When InSn3 (I4/mmm) is calculated with DFT-r2SCAN, the field gradient Vzz (In) is -3.40 ×10²¹ V/m², the field gradient's asymmetry (In) is 0.00, the quadrupole coupling size (In) is 63.5 MHz and the highest NQR line (In) is 10.6 MHz.
We ran DFT-r2SCAN on Y2ScZn2 (P4/mbm) and found that its bulk modulus is 64 GPa.